crystal	space group	theory	remark	mixing enthalpy with respect to P-3m1 Mg6Ni2Ag and P-3m1 Li6Ni2Ag [meV per atom]
Li7Mg5Ni4Ag2	Cm, #8	HSE06	doubtful: it includes the strain energy of another functional's geometry	-18.94